Computed values

With r²SCAN, we obtain for NiIr6Ge14 [Im-3m] a B_0 of 161 GPa.